DFT results

ZrCp2Me2 adsorbed on α-cristobalite SiO2(101) with 4.9 single silanols per nm², coverage 0.61 per nm², intact by rev-vdW-DF2//r2SCAN+rVV10 (remark: the same calculation in r2SCAN+rVV10 missed its lab check) → E$_{ad}$ (negative values indicate attraction to the surface) -0.74 eV